DFT results

compound & case & theory & remark & result \\
\hline
bare Cu(100) surface & reaction [C6H6N]* + Hf(NMe2)4 → NMe2* + [C6H6N]Hf(NMe2)3 (Hf(NMe2)4 = tetrakis(dimethylamido)hafnium) at a full inhibitor layer of aniline (bound by aniline → C6H6N* + ½ H2; 3.9 per nm²), 1.01 nm² cell, gas at 10 Pa & transition-state theory on rev-vdW-DF2//r2SCAN+rVV10 & not checked against measurements; a surface atom is drawn up, over an unknown barrier; an inhibitor lifts off the surface, over an unknown barrier; an unconfirmed saddle; with estimated vibrations & log10[k(250 °C)/s⁻¹] for the adsorbed precursor state reacting -9.2 \\
amorphous HfO2 with 6.7 OH per nm² & reaction OctSH → C8H17S* + H* (by S-H scission; OctSH = 1-octanethiol), 2.39 nm² cell, gas at 10 Pa & transition-state theory on optB88-vdW//r2SCAN+rVV10 & r2SCAN+rVV10 missed its lab check on sticking probabilities; one patch of a glass that a learned potential made; with estimated vibrations & log10[k(250 °C)/s⁻¹] for the adsorbed precursor state reacting 8.8 \\
Si$_{0.5}$Ge$_{0.5}$(100) with Si–Ge dimers each carrying OH on the Si and H on the Ge, the OH alternating sides along the row & reaction Ge-H* + MoOCl4 → Ge-Cl* + MoHOCl3, 1.22 nm² cell, gas at 10 Pa & transition-state theory on rev-vdW-DF2//r2SCAN+rVV10 & this method missed its lab check on sticking probabilities; an electron probably moves on adsorption; one random arrangement of the alloy; with estimated vibrations & log10[k(250 °C)/s⁻¹] for the adsorbed precursor state reacting 2.8 \\
Cu2O(100) with 5.6 bridging OH per nm² (a model of copper's native oxide) & reaction O-[C6H11]* + HfCl4 → O-HfCl3* + [C6H11]Cl at a full inhibitor layer of 3-hexyne (bound by hexyne + H* → C6H11*; 2.8 per nm²), 1.43 nm² cell, gas at 10 Pa & transition-state theory on rev-vdW-DF2//r2SCAN+rVV10 & not checked against measurements; a higher saddle may lie on the way; an unconfirmed saddle; with estimated vibrations & log10[k(250 °C)/s⁻¹] for the adsorbed precursor state reacting -15.7 \\
amorphous TiO$_{2}$ with 4.1 OH per 100 Å² of surface & reaction Ru(acac)2(CO)2 → RuC12H14O6* (in which its C bonds to the surface's O; Ru(acac)2(CO)2 = bis(acetylacetonato)dicarbonylruthenium), 1.46 nm² cell, gas at 10 Pa & transition-state theory on rev-vdW-DF2//r2SCAN+rVV10 & this method missed its lab check on sticking probabilities; a lower, reacted state exists; one patch of a glass that a learned potential made; with estimated vibrations & log10[k(250 °C)/s⁻¹] for the adsorbed precursor state reacting 2.6 \\
amorphous Al$_{2}$O$_{3}$ with 7.2 OH per 100 Å² of surface & reaction Mo(CO)6 → Mo(CO)5* + CO at a full inhibitor layer of octylphosphonic acid (bound by OctPO3H2 → OctPO3H2*; 4.5 per nm²), 1.11 nm² cell, gas at 10 Pa & transition-state theory on HSE06-D3(BJ)//r2SCAN+rVV10 & not checked against measurements; a structure isn't fully relaxed; from a constrained structure, not a true saddle; one patch of a glass that a learned potential made; the reference layer relaxed to a lower form; the slab has a lower form; with estimated vibrations & log10[k(250 °C)/s⁻¹] for the adsorbed precursor state reacting -56.8 \\
amorphous SiO2 with 4.1 OH per nm² & reaction O-H* + Ru(acac)3 → O-Ru(acac)2* + Hacac (Ru(acac)3 = tris(acetylacetonato)ruthenium) at a full inhibitor layer of acetic acid (bound by AcOH + OH* → C2H3O2* + H2O; 3.4 per nm²), less one molecule per cell,, 1.45 nm² cell, gas at 10 Pa & transition-state theory on rev-vdW-DF2//r2SCAN+rVV10 & not checked against measurements; crowded by its periodic images; from a constrained structure, not a true saddle; one patch of a glass that a learned potential made; the slab has a lower form; the top may be a constrained point on the way into the layer; with estimated vibrations & log10[k(250 °C)/s⁻¹] for the adsorbed precursor state reacting -6.1 \\
bare W(110) & reaction WF6 → WF5* + F* at a full inhibitor layer of bis(dimethylamino)dimethylsilane (bound by SiMe2(NMe2)2 → SiC4H12N* + C2H6N*; 1.3 per nm²), less one molecule per cell,, 1.48 nm² cell, gas at 10 Pa & transition-state theory on rev-vdW-DF2//r2SCAN+rVV10 & not checked against measurements; with estimated vibrations & log10[k(400 °C)/s⁻¹] for the adsorbed precursor state reacting 9.7 \\
native cobalt oxide, modelled as wurtzite CoO(0001) with 5.7 bridging OH/nm² & reaction O-H* + Hf(NMe2)4 → O-Hf(NMe2)3* + HNMe2 (Hf(NMe2)4 = tetrakis(dimethylamido)hafnium) at a full inhibitor layer of butylphosphonic acid (bound by BuPO3H2 → PC4H10O3* + H*; 2.8 per nm²), 1.40 nm² cell, gas at 10 Pa & transition-state theory on HSE06-D3(BJ)//r2SCAN+rVV10 & not checked against measurements; a surface atom is drawn up, over an unknown barrier; an unconfirmed saddle; other bonds change too; the true top may be higher; with estimated vibrations & log10[k(250 °C)/s⁻¹] for the adsorbed precursor state reacting 8.5 \\
bare TiN(100) & reaction RuCpEt(CO)2 → Ru(C5H5)Et(CO)* + CO* (RuCpEt(CO)2 = dicarbonyl(cyclopentadienyl)(ethyl)ruthenium) at a full inhibitor layer of aniline (bound by aniline → C6H6N* + ½ H2; 4.5 per nm²), less one molecule per cell,, 1.78 nm² cell, gas at 10 Pa & transition-state theory on rev-vdW-DF2//r2SCAN+rVV10 & not checked against measurements; from a constrained structure, not a true saddle; with estimated vibrations & log10[k(250 °C)/s⁻¹] for the adsorbed precursor state reacting -8.1 \\
bare C54 TiSi$_{2}$(001) surface & reaction Hf(NMe2)4 → Hf(NMe2)3* + NMe2* (Hf(NMe2)4 = tetrakis(dimethylamido)hafnium) at a full inhibitor layer of ethanol (bound by EtOH → C2H5O* + H*; 5.1 per nm²), less one molecule per cell,, 1.57 nm² cell, gas at 10 Pa & transition-state theory on optB88-vdW//r2SCAN+rVV10 & not checked against measurements; a lower path may exist; from a constrained structure, not a true saddle; the slab has a lower form; with estimated vibrations & log10[k(250 °C)/s⁻¹] for the adsorbed precursor state reacting -5.5 \\
bare Ru(0001) surface & reaction [C5H14NSi]* + TiBr4 → Br* + [C5H14NSi]TiBr3* at a full inhibitor layer of (dimethylamino)trimethylsilane (bound by SiMe3(NMe2) → SiC5H14N* + ½ H2; 1.9 per nm²), 1.57 nm² cell, gas at 10 Pa & transition-state theory on optB88-vdW//r2SCAN+rVV10 & not checked against measurements; from a constrained structure, not a true saddle; the adsorbed precursor is ionized, so this holds only at about one per cell; the rate leaves out the wait in a deeper state, so may be far too fast; the top may be a constrained point on the way into the layer; with estimated vibrations & log10[k(400 °C)/s⁻¹] for the adsorbed precursor state reacting 11.6 \\
amorphous Ta$_{2}$O$_{5}$ with 4.7 OH per 100 Å² of surface & reaction Ru(cymene)(chd) → Ru(cymene)* + chd (Ru(cymene)(chd) = (1,3-cyclohexadiene)(p-cymene)ruthenium), 1.27 nm² cell, gas at 10 Pa & transition-state theory on HSE06-D3(BJ)//r2SCAN+rVV10 & r2SCAN+rVV10 missed its lab check on sticking probabilities; a lower path may exist; its electronic state is in doubt; one patch of a glass that a learned potential made; the slab has a lower form; with estimated vibrations & log10[k(250 °C)/s⁻¹] for the adsorbed precursor state reacting -14.8 \\
bare Mo(110) surface & reaction [C6H13S]* + MoO2Cl2 → Cl* + [C6H13S]MoO2Cl* at a full inhibitor layer of hexanethiol (bound by HexSH → C6H13S* + ½ H2; 5.9 per nm²), 1.54 nm² cell, gas at 10 Pa & transition-state theory on optB88-vdW//r2SCAN+rVV10 & not checked against measurements; from a constrained structure, not a true saddle; other bonds change too; the top may be a constrained point on the way into the layer; with estimated vibrations & log10[k(400 °C)/s⁻¹] for the adsorbed precursor state reacting -7.7 \\
hydroxylated hexagonal La2O3(0001), with 10.0 OH per nm² & reaction [C6H6N]* + HfCl4 → Cl* + [C6H6N]HfCl3 at a full inhibitor layer of aniline (bound by aniline + OH* → C6H6N* + H2O; 3.3 per nm²), less one molecule per cell,, 1.20 nm² cell, gas at 10 Pa & transition-state theory on HSE06-D3(BJ)//r2SCAN+rVV10 & not checked against measurements; from a constrained structure, not a true saddle; the constraint may raise the top; the products lie above the transition state; the slab has a lower form; the surface has many forms, and lower ones may exist; with estimated vibrations & log10[k(250 °C)/s⁻¹] for the adsorbed precursor state reacting 7.7 \\
amorphous MoO3 with 4.1 OH per nm² (a model of molybdenum's native oxide) & reaction Ru(tmm)(CO)3 → Ru(tmm)(CO)2* + CO (Ru(tmm)(CO)3 = tricarbonyl(trimethylenemethane)ruthenium) at a full inhibitor layer of bis(dimethylamino)dimethylsilane (bound by SiMe2(NMe2)2 + H* → SiC4H12N* + C2H7N; 2.0 per nm²), 1.46 nm² cell, gas at 10 Pa & transition-state theory on rev-vdW-DF2//r2SCAN+rVV10 & not checked against measurements; a structure isn't fully relaxed; from a constrained structure, not a true saddle; one patch of a glass that a learned potential made; with estimated vibrations & log10[k(250 °C)/s⁻¹] for the adsorbed precursor state reacting -5.1 \\
NH$_{2}$/NH-terminated amorphous Si$_{3}$N$_{4}$ (4.3 NH$_{2}$/nm², 4.3 NH/nm²) & reaction [C6H5O]* + Hf(NMe2)4 → NMe2* + [C6H5O]Hf(NMe2)3 (Hf(NMe2)4 = tetrakis(dimethylamido)hafnium) at a full inhibitor layer of phenol (bound by phenol → C6H5O* + H*; 1.7 per nm²), less one molecule per cell,, 1.16 nm² cell, gas at 10 Pa & transition-state theory on rev-vdW-DF2//r2SCAN+rVV10 & not checked against measurements; from a constrained structure, not a true saddle; its edge-sharing tetrahedra may be unusually reactive; one patch of a glass that a learned potential made; the slab has a lower form; with estimated vibrations & log10[k(250 °C)/s⁻¹] for the adsorbed precursor state reacting 0.2 \\